Computed values

formula, case, method, remark, d_min(O_ads-In_surf) [angstrom], d_min(C_ads-O_surf) [angstrom], "shortest hydrogen-to-acceptor distance, O-H···O, with the H from the adsorbate [angstrom]", largest change in C–O bond distance upon adsorption [angstrom], maximum change in C–C bond length upon adsorption [angstrom], largest change in C–H bond distance upon adsorption [angstrom]
acetic acid adsorbed on bare bixbyite In2O3(111), "undissociated, 0.56 molecules/nm²", r2SCAN+rVV10, "at best metastable, as a reacted form is lower in r2SCAN+rVV10", 2.10, 1.49, 2.18, 0.161, 0.019, 0.006